[rev-vdW-DF2] ScGeSbTeSe₃ (space group #6): mixing energy relative to ScGeSbTe₄ and ScGeSbSe₄ in the R3m structure = -21.37 meV atom⁻¹